{"compound": "CdAt2", "space_group": "I-42d", "method": "DFT-r2SCAN", "average high-frequency dielectric constant": 4.731, "direction-averaged n(0)": 2.175, "birefringence (ne − no)": 0.036}